Simulation summary

Q: What does DFT-r2SCAN give for cubic Mg3Sb [Pm-3m, cubic]?
A: The electric field gradient Vzz at Mg is -0.82 ×10²¹ V/m², the quadrupole asymmetry parameter for magnesium is 0.00, the modulus of the magnesium nuclear quadrupole coupling e²Qq/h is 3.96 MHz, the position of the highest-frequency peak in the magnesium NQR spectrum is 1.19 MHz and the electric field gradient Vzz at Sb is 0.00 ×10²¹ V/m².

Task: estimate the DFT-r2SCAN result for orthorhombic RhSbTe [Pca21, orthorhombic].
Answer: electric field gradient Vzz at Rh -4.66 ×10²¹ V/m², quadrupole asymmetry parameter for rhodium 0.11, electric field gradient Vzz at Sb 30.0 ×10²¹ V/m², quadrupole asymmetry parameter for antimony 0.02, modulus of the antimony nuclear quadrupole coupling e²Qq/h 394 MHz and position of the highest-frequency peak in the antimony NQR spectrum 118 MHz